Simulation summary

| Crystal | Space group | System | lab value | Method | Remark | Result |
|---|---|---|---|---|---|---|
| trigonal SrCaAg2AsP | P3m1 | m/n superlattice, m = 1, n = 1 | - | HSEsol | - | volume 22.2 Å³/atom |
| K2Al2SeS3 | Cm | - | - | HSE06 | - | mean distance from Al to its 6 nearest neighbours 2.489 Å |
| hexagonal MoP | P63/mmc | - | - | RPA@r2SCAN | - | formation energy -0.62 eV/atom |
| rhombohedral WB2 | R-3m | - | - | RPA@r2SCAN | - | formation energy -0.32 eV/atom |
| Sb2SSe2 | - | two-dimensional crystal, 2L, θ = 180°, Se atop S | - | LDA | - | electron affinity 4.93 eV |
| rhombohedral CsSbS2 | R3m | - | - | PBEsol | - | formation energy -0.70 eV/atom |
| orthorhombic Ta2Mo3W3 | Pmmm | m/n superlattice, m = 1, n = 1 | - | PBEsol | - | bulk modulus 279 GPa |
| tetragonal V2Cu2AlIn | P4mm | m/n superlattice, m = 1, n = 1 | - | PBEsol | - | density of states within about 0.4 eV of the Fermi level 0.591 states/eV per atom |
| orthorhombic LaAgO3 | Ama2 | - | - | PBEsol0 | - | median energy of the optical transitions 7.428 eV |
| tetragonal Ti2Cr | I4/mmm | - | - | PET-OMat-S (machine-learned potential) | - | formation energy 0.03 eV/atom |
| monoclinic K2Au4AsP | Pc | m/n superlattice, m = 2, n = 2 | - | PBEsol | - | volume 30.5 Å³/atom |
| tetragonal Ti2Ni | I4/mmm | - | Ti2Ni (Fd-3m): formation enthalpy -20 kcal/mol (298 K) | r²SCAN | - | formation energy -0.29 eV/atom |
| hexagonal UCuSn | P63/mmc | - | - | PBEsol | - | lattice constant a 4.841 Å; lattice constant c 5.638 Å; density 12.20 g/cm³; mean distance to the nearest neighbour 2.803 Å; mean distance from Cu to its 11 nearest neighbours 2.982 Å |
| hexagonal RbZnP | P63/mmc | - | - | LDA | - | formation energy -0.46 eV/atom |
| Ta2Pd | I4/mcm | - | - | r²SCAN | - | formation energy -0.09 eV/atom |
| cubic SbRh3 | Pm-3m | - | - | r2SCAN+rVV10 | doubtful: it includes the strain energy of another functional's geometry | formation energy -0.28 eV/atom |